Simulation summary

## free-standing porous h-BN monolayer (one six-atom ring missing, 6 edge atoms capped with one H each) interacting with a single H2 molecule, at the transition state for passing through
r²SCAN+rVV10 results
harmonic wavenumber of the guest with the sheet held still (highest mode): 4472 cm-1
harmonic wavenumber of the guest with the sheet held still (2nd highest mode): 644 cm-1
harmonic wavenumber of the guest with the sheet held still (3rd highest mode): 586 cm-1
harmonic wavenumber of the guest with the sheet held still (4th highest mode): 398 cm-1
harmonic wavenumber of the guest with the sheet held still (5th highest mode): 210 cm-1
imaginary wavenumber along the path with the sheet held still: 303 cm-1

## isolated NH3 molecule on unsupported graphene with a V_6 pore (one hexagon removed) lined by 6 O atoms in place of C, at the transition state for passing through
r²SCAN+rVV10 results
harmonic wavenumber of the guest with the sheet held still (7th highest mode): 327 cm-1
harmonic wavenumber of the guest with the sheet held still (8th highest mode): 324 cm-1
harmonic wavenumber of the guest with the sheet held still (9th highest mode): 204 cm-1
harmonic wavenumber of the guest with the sheet held still (10th highest mode): 192 cm-1
harmonic wavenumber of the guest with the sheet held still (11th highest mode): 167 cm-1
imaginary wavenumber along the path with the sheet held still: 113 cm-1